crystal & space group & method & result \\
\hline
Y3MgRhIr2In2 & Amm2 & r²SCAN & unscreened Drude plasma frequency ħω_p 3.07 eV; smallest principal value of unscreened ħω_p 2.60 eV; lowest-energy plasmon 13.79 eV; localised surface plasmon Q factor (−ε$_{1}$/ε$_{2}$) for 633 nm light 0.05; solar absorptance of an opaque sample 41 %; VLT (10 nm film) 25 % \\
Bi(HF)(BF$_{4}$)$_{2}$F & P2$_{1}$/m & r²SCAN shifted to the HSE06 gap+SOC & n(0) 1.51; ε$_{inf}$ 2.29; refractive index at 589 nm 1.53; optical birefringence (λ → ∞) 0.012; Δn at 589 nm 0.013; Abbe no. 51 \\